## Mo2S3 in P21/m
optB88-vdW results
m$_{spin}$(Mo): 0.00 μ_B

## hexagonal Mo$_5$Ge$_3$ in P6$_3$/mcm, no. 193
r²SCAN0 results
m$_{spin}$(Mo): 0.67 μ_B

## red bronze KMo$_3$O$_9$ in C2/m, no. 12
B3LYP results
m$_{spin}$(Mo): 0.00 μ_B

## lacunar spinel GaMo$_4$S$_8$ in F$\bar{4}$3m, no. 216
BEEF-vdW results
m$_{spin}$(Mo): 0.17 μ_B

## orthorhombic MoI$_2$ in Cmce, no. 64
BEEF-vdW results
m$_{spin}$(Mo): 0.00 μ_B